First-principles data

Si₂Te₂I (#2), nanosheet, 1-layer; rVV10; theoretical band gap: 1.2 eV
Sr2Mg4SnGe3 (C222), Ba substituting for Sr, 1 in 6; r2SCAN (remark: doubtful); N(E) within ~0.4 eV of EF: 0.184 states/eV per atom
Zn4STe3 (I-42m); PBEsol; electron band mass: 0.11 m0
Ag₂GeTe₃ (010) surface (#36), 11.4-Å-thick slab; r2SCAN; electron affinity χ: 4.6 eV
Ag₂AlTeSe₄ (#1), silicon on the aluminum site, 1 out of 4; PBEsol; substitution energy: 0.5 eV
NiTeO (#129), palladium on the nickel site, 1 out of 8; PBEsol; N(E) within ~0.4 eV of EF: 0.728 states/eV per atom
Pt₅Ag₃ (#65), neutral silver-site vacancy (next to 4 Ag and 8 Pt), supercell size: 32 atoms; r²SCAN+SOC; N(E) within ~0.4 eV of EF: 0.836 states/eV per atom
CrSbS₃ (001) surface (#62), 6.3-Å-thick slab; HSE06; maximum site-projected spin moment: 2.997 μ_B
HfTa₅C₆ (#123), neutral carbon-site vacancy (site 4 of 4), supercell size: 48 atoms; HSEsol; N(E) within ~0.4 eV of EF: 0.249 states/eV per atom
SrAl₁₂ (#12); r2SCAN; cell parameter a: 10.78 Å; lattice parameter b: 9.339 Å; length of lattice vector c: 5.378 Å
Mg₂Sc₂Ir₄B (101) surface (#139), 9.4-Å-thick slab; PBEsol; work function φ: 4.0 eV
Ba₃SrTa₂O₉ (#164), carbon on the oxygen site (6-fold site), 11.1% C doping; r2SCAN; theoretical maximum bandgap in the neighbourhood of the Fermi energy: 0.653 eV; theoretical energy separation between the highest filled and lowest empty states: 0.653 eV
ordered Hf₀.₂₅Zr₀.₂₅Ti₀.₅Se₂, nanosheet; HSE06; IP: 5.8 eV
InAl4P2As3 (I-4m2), neutral Al-on-As antisite (next to 2 Al and 2 In), 30-atom cell; PBEsol; theoretical energy separation between the highest filled and lowest empty states: 0.000 eV; theoretical maximum bandgap in the neighbourhood of the Fermi energy: 0.204 eV
Sr₂SnO₄ (#138), iron on the tin site, 1 out of 4; TASK; total spin magnetic moment of the cell: 4 μ_B; maximum site-projected spin moment: 3.607 μ_B
In₃Al₃PAs₅ (#146), tin on the aluminum site (site 3 of 3), 1 out of 6; HSE06 (remark: doubtful); total spin magnetic moment of the cell: 0.998 μ_B